DFT results

When the reaction Si2Cl6(g) → Si2Cl5* + Cl* (dissociative adsorption; the two halves go to the two atoms of one dimer) at whichever two nearby dimer atoms give the lowest path (bare Si and bare Si) on 2×1 reconstruction of the clean Si(001) surface (2.36 nm² cell) is calculated with r2SCAN+rVV10, the Si-Si distance at the transition state (a bond that the reaction forms) is 3.24 Å, the Cl-Si distance at the transition state (a bond that the reaction forms) is 2.44 Å, the Si-Cl distance at the transition state (a bond that the reaction breaks) is 2.15 Å and the lower bound on the transition state's imaginary frequency is 94 cm-1.